First-principles data

## Ca4GeN4 [P21/c], +3% biaxial strain in the (010) plane
DFT (PBEsol) results
strain energy: 15.48 meV atom⁻¹
mean in-plane normal stress in the tension-positive convention: 5.184 GPa

## germanium(IV) sulfide [I4̄2d], +3% uniaxial strain along [110]
DFT (PBE) results
strain energy: 1.148 meV atom⁻¹
σ_uniaxial (tensile > 0): 0.566 GPa

## PbSiGe₂ [Pmm2], +4.5% uniaxial strain along [100], other dimensions held
DFT (PBE) results
strain energy: 14.10 meV atom⁻¹
σ_uniaxial (tensile > 0): 3.529 GPa

## MgZnO₂ [R3m], +0.5% biaxial strain in the (0001) plane
rigid-ion Morse (force field) results
strain energy: 0.430 meV atom⁻¹
mean in-plane normal stress in the tension-positive convention: 1.152 GPa